Simulation summary

| compound | space group | system | method | remark | result |
|---|---|---|---|---|---|
| Cd₅ZnS₄Se₂ | P3m1 | neutral S-site vacancy (V_S) (site 1 of 4), 36 atoms per supercell, pure elements as reference | r2SCAN | - | defect formation enthalpy ΔH_f 3.16 eV |
| Ga3PSb2 | P3m1 | - | r2SCAN | - | density of states within about 0.2 eV of the Fermi energy 0.034 states/eV per atom |
| Sr₂Bi₂NiTe₂O₁₂ | R-3 | - | r2SCAN | - | total magnetic moment per atom 0.11 μB/atom |
| Ba₂ZnSn (010) surface | P2₁/m | thickness t = 12.0 Å | PBEsol | - | electron affinity 2.64 eV |
| CoIrSi₄ | P4/mmm | Cu-on-Ir substitution (Cu_Ir), site fraction 1/4 | BLYP | - | density of states within about 0.4 eV of the Fermi energy 0.286 states/eV per atom |
| Mg₂ZrFeRh₄ | P4/mmm | Ca-on-Mg substitution (Ca_Mg) (site 2 of 2), site fraction 1/8 | r2SCAN | - | density of states within about 0.4 eV of the Fermi energy 0.281 states/eV per atom; near-E_F spin polarization -4.16 %; net spin magnetization integrated over the cell 17.27 μB; max. atomic spin moment m_s 3.512 μB |
| BaCaZnTe₃ | Cmcm | neutral Zn-site vacancy (V_Zn), supercell of 36 atoms | r2SCAN+rVV10 | doubtful: the moment doesn't fit the electron count, so bands are partly filled on this k-mesh | calculated largest E_g near the Fermi energy 1.348 eV; calculated occupied-unoccupied gap 0.000 eV |
| Mg₂YAg | F-43m | neutral C interstitial defect (Cᵢ), supercell of 32 atoms | HSE06 | - | density of states within about 0.4 eV of the Fermi energy 0.421 states/eV per atom |
| Sc₅Cu₂ | C2/c | neutral Cu antisite on the Sc site (Cu_Sc) (next to 2 Cu), copper-rich, 28 atoms/cell | OFR2 | doubtful: it includes the strain energy of another functional's geometry | defect formation enthalpy ΔH_f 0.46 eV |
| Sr₃Pd₆Bi₂Sb | P-3m1 | - | r2SCAN+D3(BJ) | - | density of states within about 0.4 eV of the Fermi energy 0.319 states/eV per atom |
| TbScGe | I4/mmm | - | HSE06 | - | calculated VBM–CBM gap 0.00 eV |
| TlAlPo₂ | I4/mcm | - | PET-MAD-S 1.6 (machine-learned potential) | - | E_form -0.37 eV per atom |